tetragonal MgPt intermetallic [P4/mmm]
functional: r2SCAN+SOC
DOS near E$_{F}$ (about ±0.2 eV): 0.219 states/eV per atom